Simulation summary

HSE06 ΔSCF on r2SCAN geometries run on molybdenite (MoS₂) (P6₃/mmc, #194), chlorine on the sulfur site, 2H polytype, at the measured lattice, charge +1, atom: Mo with 5 S at 2.39 to 2.40 Å and 1 Cl at 2.47 Å, 2.5 Å from the defect (remark: such values missed their lab check, which had only other elements) finished: core-level Mo 3d binding-energy shift (relative to the perfect crystal) = 0.62 eV